a Si dangling bond (backed by one Ge, one O and one Si) near the interface of SiO2 on Si0.5Ge0.5(001) strained to Si, 0.7 Å into the Si0.5Ge0.5 from interface 2, total charge 0, reaction: Si-H + HF → Si-F + H2 by RPBE (remark: one path at one site in one model; the products have a lower arrangement; not checked against measurements) -> final-state energy E$_{FS}$ measured from the neutral passivated site and gas-phase HF at infinite separation 0.23 eV